{"compound": "NaBa3Ta2O9", "space_group": "#164", "system": "+3.6% shear strain between [1-100] and [11-20]", "method": "HSE06 hybrid DFT", "DOS near EF (about ±0.4 eV) [states/eV per atom]": 0.496, "strain energy per atom [meV atom⁻¹]": 3.188, "shear stress [GPa]": 2.002}